DFT results

transition-state theory on r²SCAN+rVV10 (no better than guessing on published processes) run on bare Ru(0001) versus amorphous SiO2 with 4.1 OH per nm², initial uptake of RuO4 after the inhibitor 1,2,4-triazole (100 Pa; a layer with a one-molecule gap in each cell wherever it stays), precursor at 10 Pa (remark: this method missed its lab check on sticking probabilities; first steps on ideal surfaces, not a film's selectivity; one patch of a glass that a learned potential made; the limits are for a further step that takes 1 s or no time; the slab has a lower form; this approach missed its lab check on selectivity; uptake on Ru(0001) may be too high) finished: lower bound on the orders of magnitude by which uptake is faster on Ru(0001) than on SiO2 at 150 °C = 11.3, lower bound on the orders of magnitude by which uptake is faster on Ru(0001) than on SiO2 at 250 °C = 10.0, lower bound on the orders of magnitude by which uptake is faster on Ru(0001) than on SiO2 at 350 °C = 9.1, upper bound on log10 of the uptake-rate ratio, Ru(0001) to SiO2, at 150 °C = 23.4, upper bound on log10 of the uptake-rate ratio, Ru(0001) to SiO2, at 250 °C = 22.0, upper bound on log10 of the uptake-rate ratio, Ru(0001) to SiO2, at 350 °C = 21.1